DFT results

Within r2SCAN meta-GGA, NiAs-type niobium(II) sulfide [P63/mmc] (uniaxial strain ε = +2% along [1-100]) is found to have a lattice parameter along the a axis of 3.341 Å, a lattice parameter c of 6.601 Å, a ρ of 6.599 g/cm^3, a mean nearest-neighbour distance of 2.526 Å, a distance from sulfur to the closest atom in its first coordination shell of 2.526 Å and a longest S bond length in the first coordination shell of 2.532 Å. When unstrained NbS (NiAs type, P63/mmc) is measured, a = 3.32, c = 6.46 Å (298 K).